Calculated properties

With hybrid DFT (HSE06), we obtain for isolated titanium adatom on an unsupported 2H-WS₂ monolayer (remark: such values missed their lab check) an ε(2+/1+) − Ev of 0.26 eV, an Ec − ε(2+/1+) of 2.10 eV and an absolute (+2/+1) transition level (vacuum level = 0) of -5.85 eV.
Calculations on Nb on Mo's site beside a vacancy of Te in free-standing monolayer 2H-MoTe2 with dielectric-dependent range-separated hybrid r2SCAN (remark: such values missed their lab check) yield an ε(1+/0) − Ev of -0.05 eV, an Ec − ε(1+/0) of 1.95 eV, an absolute (+1/0) transition level (vacuum level = 0) of -5.45 eV, an ε(0/1−) − Ev of 0.75 eV, an Ec − ε(0/1−) of 1.15 eV and an absolute (0/-1) transition level (vacuum level = 0) of -4.65 eV.
With hybrid DFT (HSE06), we obtain for O interstitial in an amorphous Ga-Zn mixed oxide (Ga:Zn = 1:2 by moles of metal) (peroxide site, bond lengths at q = 0: O(1)–Ga 1.90 Å, O(1)–Zn 2.08 Å, O(2)–Zn 1.92 and 1.98 Å) (remark: a learned potential made the glass; not checked against measurements, and a related check on crystals missed; one site in one model) an ε(0/2−) − Ev of 1.51 eV.
With DFT (r2SCAN), we obtain for a-Ga₂O₃ with interstitial O (site that at defect charge 0 hosts a peroxo group, with two O–Ga bonds of 1.95 and 2.01 Å from one O and two of 2.02 and 2.13 Å from the other) (remark: a learned potential made the glass; not checked against measurements, and a related check on crystals missed; one site in one model) an ε(0/2−) − Ev of 1.04 eV.
Calculations on W on Ga's site in InGaZnO4 [P2/m] (with its cations ordered, net spin 0 μB at charge +3 and 1 μB at charge +2) with HISS (remark: this method missed its lab check) yield an ε(3+/2+) − Ev of 2.58 eV and an Ec − ε(3+/2+) of 1.46 eV.
With rev-vdW-DF2, we obtain for the S-vacancy defect in suspended monolayer SnS with the puckered, black-phosphorus-like structure (remark: its spin or shape changed in this method; such values missed their lab check) an ε(1+/0) − Ev of 0.38 eV, an Ec − ε(1+/0) of 1.12 eV and an absolute (+1/0) transition level (vacuum level = 0) of -4.41 eV.
Calculations on Zr on Al's site in wurtzite AlN [P63mc] with G0W0 from r2SCAN + r2SCAN relaxation energies (remark: less sure for a partly filled d or f shell; the host's gap may be too narrow; not converged with the cell's size; not checked against measurements) yield an ε(1+/0) − Ev of 5.02 eV.
Calculations on Naᵢ in zircon (O₄SiZr) with G0W0 from r2SCAN + r2SCAN relaxation energies (remark: a lower state may be missing; the host's gap may be too narrow; the carriers probably lie mostly on the host's atoms; not converged with the cell's size; not checked against measurements) yield an ε(1+/0) − Ev of 6.23 eV.
Calculations on Wᵢ in ordered Hf₀.₅Zr₀.₅O₂ [No. 65] with hybrid DFT (HSE06) (remark: a lower state may be missing; spin-orbit coupling matters here, and is left out; less sure for a partly filled d or f shell; an unsure finite-size correction; a charge may not be stable; the host's gap may be too narrow; this method missed its lab check) yield an ε(6+/5+) − Ev of 2.33 eV and an Ec − ε(6+/5+) of 2.99 eV.
With DD-PBE0 on r2SCAN geometries, we obtain for an extra In atom in amorphous SiBCN with 8% H (mean over cells' lowest sites) (remark: not checked against measurements; the glass is a bond-switching model; the guest binds to a flaw of the glass in some cells; a charge between them is left out, as it didn't stay on the guest) an ε(3+/1+) − Ev of 1.25 eV.
With r2SCAN+rVV10 with HSE06 band edges, we obtain for Cᵢ in As₂Se₃ [No. 12] (remark: a lower state may be missing; this method missed its lab check) an ε(2+/2−) − Ev of 0.46 eV and an Ec − ε(2+/2−) of 0.60 eV.
Calculations on Kᵢ in rutile O₂Ti with r2SCAN with HSE06 band edges + a polaron self-interaction correction (remark: a lower state may be missing; the host's gap is unsure) yield an ε(1+/0) − Ev of 3.18 eV and an Ec − ε(1+/0) of 0.20 eV.
Calculations on H_O in c-In₂O₃ with DD-RSH-CAM + a hydrogenic model with r2SCAN's band mass (remark: the host's gap may be too wide; this method missed its lab check) yield an ε(1+/0) − Ev of 3.65 eV and an Ec − ε(1+/0) of 0.03 eV.
Calculations on Feᵢ in wurtzite InN [No. 186] with r2SCAN with HSE06 band edges (remark: an unsure finite-size correction; a lower state may be missing; less sure for a partly filled d or f shell; a charge may not be stable; this method missed its lab check) yield an ε(3+/2+) − Ev of 0.11 eV and an Ec − ε(3+/2+) of 0.57 eV.
With r2SCAN with HSE06 band edges + a polaron self-interaction correction, we obtain for H_O in baddeleyite (O₂Zr) (Wyckoff 4e, neighbour shell 3 × Zr + 1 × O, d_avg = 2.21 Å) (remark: a charge may not be stable; the host's gap may be too narrow; the carriers probably lie mostly on the host's atoms; this method missed its lab check) an ε(1+/0) − Ev of 4.62 eV and an Ec − ε(1+/0) of 0.59 eV.
With HISS, we obtain for interstitial C in β-Si3N4 [P63/m] (net spin 1 μB at charge +1 and 2 μB at charge 0, in a metastable form at charge +1) (remark: this method missed its lab check) an ε(1+/0) − Ev of 1.53 eV and an Ec − ε(1+/0) of 5.09 eV.